Simulation summary

We ran DFT-PBE on the point defect V_{Ag}⁰ in CaAg (space group Cmcm, #63) (24-site supercell) and found that its density of states within about 0.4 eV of the Fermi level is 0.559 states/eV per atom.
We ran SevenNet-0 (machine-learned potential) on the point defect V_{Hg}⁰ (next to 1 S and 3 Se) in Hg2Zn2S3Se (space group P3m1, #156) (32-atom cell, chemical potentials of the pure elements) and found that its defect formation energy is 0.65 eV.
When the (111) surface of Co (space group Fm-3m) (4.1 Å film) is calculated with PW91, the theoretical band gap is 0.00 eV. Experiment gives bulk Co (A1, Fm-3m) a band gap of 0 eV (metallic, no gap).
When the (10-10) surface of hexagonal Li3P (space group P63/mmc) (14.6 Å film) is calculated with hybrid DFT (HSE06), the theoretical band gap is 0.85 eV.